According to scalar-relativistic r2SCAN, a free pair of neutral oxygen and krypton atoms (most stable electronic state found, E = 0 for the dissociated atoms) (remark: not checked against measurements) has an interatomic potential at 2.8 Å of -0.009 eV.